Computed values

Compound & Symmetry & Case & Theory & Remark & Result \\
\hline
MgZnSe2 & P-4m2 & Re on Mg's site, an ordered alloy & DD-RSH-CAM & - & 0–0 transition energy for hole capture starting from charge state 0 1.73 eV; lattice relaxation energy for hole capture by the 0 charge state 0.46 eV; mean phonon energy ħω for hole capture at q = 0 24 meV; lower-bound Huang-Rhys factor for capture of a hole by the defect with charge 0 19.4; classical barrier for nonradiative hole capture in charge state 0 0.86 eV; luminescence band maximum for radiative capture of a hole by the defect with charge 0 1.27 eV \\
ordered Ga0.25Al0.75P & P-43m, #215 & silver at the aluminum position (Ag_Al), ordered phase of the alloy & hybrid DFT (HSE06) & - & ZPL energy for electron capture by the -1 charge state 1.11 eV; lattice reorganization energy λ (e⁻ capture, initial q = -1) 0.17 eV; average vibrational quantum for electron capture by a centre of charge -1 35 meV; lower limit on the Huang–Rhys factor for electron capture by a center of charge -1 4.9; classical electron capture barrier ΔEb (initial charge -1) 1.27 eV; emission peak energy for radiative electron capture in charge state -1 0.93 eV \\
ZrSiO4 & I41/amd & Ga on Si's site & DD-RSH-CAM & this method missed its lab check on levels & ZPL energy for electron capture by the 0 charge state 6.07 eV; lattice reorganization energy λ (e⁻ capture, initial q = 0) 1.54 eV; average vibrational quantum for electron capture by a centre of charge 0 55 meV; lower limit on the Huang–Rhys factor for electron capture by a center of charge 0 28.1; classical electron capture barrier ΔEb (initial charge 0) 3.32 eV; emission peak energy for radiative electron capture in charge state 0 4.53 eV \\
zinc-blende ZnS & - & carbon at the sulfur position (C_S) & DD-RSH-CAM & a charge may not be stable & ZPL energy for electron capture by the 0 charge state 2.51 eV; lattice reorganization energy λ (e⁻ capture, initial q = 0) 0.68 eV; average vibrational quantum for electron capture by a centre of charge 0 26 meV; lower limit on the Huang–Rhys factor for electron capture by a center of charge 0 25.9; classical electron capture barrier ΔEb (initial charge 0) 1.25 eV; emission peak energy for radiative electron capture in charge state 0 1.84 eV \\
tellurium-I & - & molybdenum at an interstitial site (Mo_i) & hybrid DFT (HSE06) & an unsure finite-size correction; a lower state may be missing; a charge may not be stable; this method missed its lab check on levels & ZPL energy for electron capture by the +2 charge state 0.36 eV; lattice reorganization energy λ (e⁻ capture, initial q = +2) 0.12 eV; average vibrational quantum for electron capture by a centre of charge +2 9 meV; lower limit on the Huang–Rhys factor for electron capture by a center of charge +2 12.8; classical electron capture barrier ΔEb (initial charge +2) 0.13 eV; emission peak energy for radiative electron capture in charge state +2 0.24 eV \\
Zn4SeS3 & P-43m & Ag on Zn's site, an ordered alloy & hybrid DFT (HSE06) & - & ZPL energy for electron capture by the 0 charge state 2.38 eV; lattice reorganization energy λ (e⁻ capture, initial q = 0) 0.25 eV; average vibrational quantum for electron capture by a centre of charge 0 30 meV; lower limit on the Huang–Rhys factor for electron capture by a center of charge 0 8.2; classical electron capture barrier ΔEb (initial charge 0) 4.56 eV; emission peak energy for radiative electron capture in charge state 0 2.13 eV \\
ScAl7N8 & Cm & interstitial Pd, an ordered alloy & DD-RSH-CAM & a lower state may be missing; not converged with the cell's size; this method missed its lab check on levels & ZPL energy for electron capture by the +1 charge state 3.72 eV; lattice reorganization energy λ (e⁻ capture, initial q = +1) 0.87 eV; average vibrational quantum for electron capture by a centre of charge +1 71 meV; classical electron capture barrier ΔEb (initial charge +1) 2.33 eV; emission peak energy for radiative electron capture in charge state +1 2.85 eV; full width at half maximum of the emission band at room temperature for electron capture at charge +1 0.62 eV \\
cubic Sc2O3 & Ia-3 & Co on Sc's site, on the 8a site with 6 O neighbours at a mean 2.12 Å & DD-RSH-CAM & this method missed its lab check on levels & ZPL energy for electron capture by the 0 charge state 4.30 eV; lattice reorganization energy λ (e⁻ capture, initial q = 0) 1.25 eV; average vibrational quantum for electron capture by a centre of charge 0 73 meV; lower limit on the Huang–Rhys factor for electron capture by a center of charge 0 17.1; classical electron capture barrier ΔEb (initial charge 0) 1.86 eV; emission peak energy for radiative electron capture in charge state 0 3.05 eV \\